Crystal; Space group; Case; Functional; Result; measured
CaCd2Zn2Se5; R3m; -; LDA; calculated direct gap Eg,dir 0.607 eV; -
Te4Sb3AsBr4; Cm; same cell size and shape as Te4Sb3AsI4; r²SCAN+D3(BJ); calculated direct gap Eg,dir 0.983 eV; -
Ba2ZnO3; Pnma; same cell size and shape as Sr2ZnO3; GW (G0W0 from r²SCAN); calculated direct gap Eg,dir 4.306 eV; -
Mo2SSe2Te; Pm; +2% biaxial strain in (001), no Poisson relaxation; HISS; calculated direct gap Eg,dir 1.735 eV; -
Sr4SbTe2Cl; I4/mmm; +1.2% biaxial strain in the (100) plane; r²SCAN50; calculated direct gap Eg,dir 3.856 eV; -
Li3AgCl4; R3m; (0001)-plane biaxial strain: +1%; HSE06; calculated direct gap Eg,dir 4.216 eV; -
ZnTe; F-43m; -; LDA; calculated direct gap Eg,dir 1.008 eV; band gap 2.2 eV (sphalerite)
In2Al5P4As3; R3m; -; HSE06; "calculated direct gap Eg,dir 1.925 eV; reciprocal of the direction-averaged inverse hole effective mass 0.312 m_e"; -